clean (100) surface of TiN, reaction Mo(C6H6)2 → C12H11Mo* + H* (by C-H scission, on the surface's metal atoms) at a full inhibitor layer of bis(dimethylamino)dimethylsilane (bound by SiMe2(NMe2)2 → SiC4H12N* + C2H6N*; 1.1 per nm²), A = 1.78 nm², P = 10 Pa / transition-state theory on r²SCAN+rVV10 (remark: not checked against measurements; a structure isn't fully relaxed; assumes that the H is carried off; from a constrained structure, not a true saddle; its electronic state is in doubt; with estimated vibrations) / log10 of the net rate per site in s⁻¹, ignoring competing reactions (150 °C) -14.0 / log10 of the net rate per site in s⁻¹, ignoring competing reactions (250 °C) -11.3 / log10 of the net rate per site in s⁻¹, ignoring competing reactions (350 °C) -9.4
Al₃Sc [Pm3̄m], unsupported (111) film with a thickness of 0.71 nm, made, 3 atomic layers thick, top surface covered by an ordered nitrogen overlayer at 3.5 atoms nm⁻² / RPBE on rescaled r²SCAN geometries / density of states at the Fermi level (per atom of the conductor) 0.615 states/(eV atom)
amorphous Si₄O₅N₂ with one added K atom, q = +1 e, Fermi level in mid-gap, arithmetic mean over the global-minimum sites of the cells / PBEsol on r²SCAN geometries (remark: not checked against measurements; a learned potential made the glass) / solution energy (against bulk K) -1.96 eV / solution energy (against a free K atom) -2.89 eV
the gas-phase ion-pair formation e⁻ + BuPO3H2 → CH3CH2CH2CH2PO2OH⁺ (rearranged) + H⁻ + e⁻, parent molecule: butylphosphonic acid / CCSD(T)//ωB97X-D3(BJ) (remark: not checked against measurements) / thermochemical threshold energy at 0 K 11.54 eV
interstitial F at the asymmetric 70° grain boundary (10 -6 -4 1)/(8 -6 -2 -9) in hcp Ru, site ranked 2 of 79 from the most stable by a learned potential, 0.99 solute atoms per nm² / RPBE (remark: not checked against measurements) / segregation energy from its most stable site in bulk Ru (negative if bound) -2.59 eV
splitting of Mo(CO)(NO)* into co-products Mo(NO)* and CO* on the (111) face of molybdenum / harmonic transition-state theory on optB88-vdW//rev-vdW-DF2 (remark: the same calculation in rev-vdW-DF2 missed its lab check on barriers) / log10 of the forward rate constant in s⁻¹ (200 °C) 6.9 / log10 of the forward rate constant in s⁻¹ (300 °C) 8.0 / log10 of the forward rate constant in s⁻¹ (400 °C) 8.7 / log10 of the backward rate constant in s⁻¹ (300 °C, per site at unit coverages) 9.7
a-InGaZnO (In:Ga:Zn = 1:1:4), O atom (bonded to 1 In and 2 Zn at 1.97 to 2.05 Å), quenched structure 1, no defects / LAK on r²SCAN geometries (remark: such values missed their lab check; a learned potential made the glass) / quadrupole coupling C_Q of ¹⁷O 5.72 MHz
ordinary In–O bond in the vicinity of the interface of amorphous Al₂O₃ on amorphous In₃GaZn₂O₈, 3.3 Å into the amorphous In3GaZn2O8 from interface 2, total charge 0, reaction: among the atoms of In-O + HF, a step that breaks Zn-O and O-H and forms Zn-O, Zn-O and O-H / DFT-HSE06 (remark: one path at one site in one model; not checked against measurements) / reaction energy (final less initial state) -0.29 eV